With ωB97M-V//ωB97X-D3(BJ), we obtain for the gas-phase dissociation isoprene⁺ → CH2CHCCH2 + CH3⁺ (parent molecule: 2-methyl-1,3-butadiene) (remark: not checked against measurements) an E$_{diss}$ at 0 K of 5.00 eV.
With DFT (r2SCAN), we obtain for an In atom (bonded to 5 O; 3.01 Å from the defect) at interstitial H (charge +1; as a hydroxyl; nearest metals Zn at 2.5 Å, Zn at 2.5 Å, In at 2.5 Å, Ga at 2.8 Å and Ga at 2.8 Å) in amorphous oxide with a metal composition of In:Ga:Zn = 4:2:3 (remark: such values missed their lab check, which had only other elements; a learned potential made the glass) a C_Q(¹¹⁵In) of 354 MHz and an electric-field-gradient (EFG) asymmetry η of 0.89.